Computed values

1. La$_{2}$Lu$_{4}$IrTe$_{2}$ (Amm2): r2SCAN formation energy from the elements -0.81 eV per atom
2. Zr8C4O (P-4m2), neutral C vacancy (site 3 of 3), 26-atom cell: HSE06 D(E) averaged from about 0.4 eV below to about 0.4 eV above E$_{F}$ 0.432 states/eV per atom
3. Au2CuSn3 (P6322), (11-20) surface, 11.1 Å film: HISS (remark: doubtful: it includes the strain energy of another functional's geometry) surface energy γ 0.73 J m⁻²
4. Rb$_{2}$MgHF$_{3}$ (100) surface (Immm), 10.1 Å thick film: HISS+SOC computed smallest valence-to-conduction band gap at the same k-point 5.103 eV